First-principles data

compound; system; functional; remark; electron-impact ionization rate coefficient (Maxwellian electrons, kT = 2 eV) [m³/s]; electron-impact ionization rate coefficient (Maxwellian electrons, kT = 3 eV) [m³/s]; electron-impact ionization rate coefficient (Maxwellian electrons, kT = 5 eV) [m³/s]; electron-impact ionization rate coefficient (Maxwellian electrons, kT = 10 eV) [m³/s]
gaseous GeCl3(OSiMe3); name: trichloro(trimethylsiloxy)germane; binary-encounter-Bethe (BEB) theory on Hartree-Fock orbitals with an ωB97M-V threshold; not checked against measurements; 3.2e-16; 3.3e-15; 2.6e-14; 1.5e-13